Calculated properties

[DFT (r2SCAN)] ZrIr2 (space group Fd-3m), (331) surface: surface energy = 2.16 J/m²
[r2SCAN+rVV10] Na15Ba12PtAs16 (space group Cm): V/N = 27.4 Å³ per atom
[r2SCAN+rVV10] RbNdS2 (space group #166) (remark: 4f moments left out): magnetic moment per atom = 0.00 μB per atom
[DFT (r2SCAN)] Sc4As3Te (space group #65), fluorine interstitial (F_{i}): binding energy of a single interstitial F atom = 2.53 eV, excess volume of the cell with one added F atom over the pristine cell = 12.8 Å^3, net cell magnetic moment change ΔM for one added F atom = 0.00 μB
[DFT (r2SCAN)] Ru2P (space group Pnma), (112) surface: vacuum work function = 4.67 eV
[hybrid DFT (HSE06)] ordered ZnGe0.5Si0.5As2 (space group #82): theoretical smallest valence-to-conduction band separation at the same k-point = 1.59 eV
[HSE06 (on a learned potential's structures, which DFT didn't relax again where its forces were small, with any size correction from that potential's own relaxations, and in HSE06's lattice)] Ni2GeO4 (space group #227), ion: Li, by: interstitial, directions: 1: HSE06 migration barrier of interstitial Li along the lowest-energy path = 0.273 eV
[HISS] BaZn2O3 (space group Immm): theoretical HISS band gap = 3.98 eV, offset of the lowest direct gap above the band gap calculated with HISS = 0.62 eV
[DFT (r2SCAN)] FePt5(151) (space group #65): surface energy = 2.03 J/m²
[DD-RSH-CAM with spin-orbit coupling] RbSr2Nb3O10 (space group #127): theoretical energy band gap = 4.64 eV
[DFT (PBEsol)] Y7RhZr8N16 (space group #2): maximum magnetic moment on an individual atom = 1.30 μB, volume magnetization μ_0M = 0.00 T, absolute DOS spin polarization at E_F = 0.00 %, energy of the lowest non-ferromagnetic order relative to the ferromagnetic state = -11 meV per magnetic atom
[r2SCAN+rVV10] PaHfTc2(331) (space group #225): vacuum work function = 3.74 eV
[DFT (r2SCAN)] beta′-NbRu: formation energy = -0.23 eV/atom
[DFT (r2SCAN)] Ti3AuN (space group #221): theoretical energy band gap = 0.00 eV
[the RPA on parting layers (on PBEsol's orbitals, with r2SCAN+rVV10's spacing and relaxation)] AlCl3 (space group #12): exfoliation energy per unit area at the RPA level = 9.4 meV/Å²
[DFT (r2SCAN)] SrIn2O4 (space group Pnma), (001) surface: semilocal EA = 3.43 eV, ionization potential (semilocal DFT) = 6.02 eV
[r2SCAN+rVV10] Hg4Te3Se (space group Pmn21): ρ = 7.89 g/cm³, decomposition energy ΔE_d (compound minus competing phases) = 16 meV per atom, E_coh per atom = 1.82 eV/atom, total DOS at the Fermi energy = 0.00 per eV per atom
[the study of a defect in DD-RSH-CAM (with r2SCAN's lattice and size correction)] Hg2ZnS3 (space group #36), antisite sulfur on the mercury sublattice (SHg): DD-RSH-CAM donor ionization energy = 0.94 eV, DD-RSH-CAM depth of the defect's deepest level from the nearer band edge = 0.67 eV
[r2SCANh] MgZn7Sn16O40 (space group Fmm2): formation energy = -1.77 eV/atom
[the study of doping limits (r2SCAN+rVV10, against HSE06's band edges)] Ca2Ti2O5Cl2 (space group I4/mmm): upper limit of the Fermi level under n-type doping, measured down from the CBM = -0.19 eV, p-type pinning energy relative to the VBM = 1.25 eV
[DFT (r2SCAN)] BaZn2As2(01-11) (space group #164): surface energy = 0.34 J/m²
[r2SCAN+rVV10] BaPt (space group #166): shear modulus of elasticity = 7 GPa, E = 19 GPa
[DFT (r2SCAN)] Ca8Nb7SbO24(O2)4 (space group #1): ρ = 3.93 g/cm³, decomposition energy ΔE_d (compound minus competing phases) = 76 meV per atom, E_coh per atom = 6.00 eV/atom
[DFT (PBEsol)] Hf6GaSb2 (space group #189): area-averaged γ of the equilibrium crystal shape (ECS) = 1.86 J/m², area fraction of the dominant facet family in the Wulff shape = 42.6 %, particle flatness (Wulff model) = 1, degree of elongation of the equilibrium particle shape = 1.06, sphericity Ψ of the equilibrium particle shape = 0.96, ΔE_f (5 nm particle) = -0.245 eV/atom
[DFT (r2SCAN)] CaTi(BO3)2(01-12) (space group #148): valence band maximum below the vacuum level = 7.66 eV
[DFT (r2SCAN)] ScFeB4(041) (space group #55), NM calculation: surface energy = 2.55 J/m²
[DFT (r2SCAN)] MgTiAu2 (space group #225): magnetic moment per atom = 0.00 μB per atom
[DFT (r2SCAN)] YNbN2 (space group #62): magnetic moment per atom = 0.00 μB per atom
[DFT (r2SCAN)] Mg2CdZnO4 (space group Pmn21): magnetic moment per atom = 0.00 μB per atom
[DFT (r2SCAN)] RbCuO2(110) (space group #63): surface energy = 0.21 J/m²
[r2SCAN+D3] BiSe2 (space group #12), orbitals: Bi Se: E_exf per unit area = 25.5 meV/Å², monolayer VBM Bi(s) fraction = 5 %, Bi p-orbital character of the VBM in the freestanding monolayer = 2 %, monolayer VBM Se(s) fraction = 0.00 %, Se p-orbital character of the VBM in the freestanding monolayer = 92 %, Bi s contribution to the monolayer conduction band minimum = 3 %
[DFT (r2SCAN)] MgCdO2 (space group R-3m), interstitial F: excess volume of the cell with one added F atom over the pristine cell = 16.9 Å^3, net cell magnetic moment change ΔM for one added F atom = 1 μB